| Crystal | Space group | Case | Method | Result |
|---|---|---|---|---|
| tetragonal Rb<sub>3</sub>TaO<sub>8</sub> | I-42m | at the lattice parameters of Cs<sub>3</sub>TaO<sub>8</sub> | DFT-PBEsol | lowest optical phonon at the zone centre (negative if imaginary) 15.10 cm⁻¹; mean electronic relative permittivity 2.597; long-wavelength refractive index (mean over directions) 1.611; birefringence (extraordinary less ordinary index) -0.004 |
| rhombohedral BiRuO<sub>3</sub> | R3c | - | MACE-MPA-0 (machine-learned potential) | lowest optical phonon at the zone centre (negative if imaginary) 89.62 cm⁻¹ |
| trigonal InGaN<sub>2</sub> | P3m1 | - | PBEsol+D3(BJ) | lowest optical phonon at the zone centre (negative if imaginary) 99.40 cm⁻¹ |
| W3MoO12 | P4 | -3% biaxial strain in the (001) plane, other dimensions held | PET-OMAD-S (machine-learned potential) | lowest optical phonon at the zone centre (negative if imaginary) -52.27 cm⁻¹ |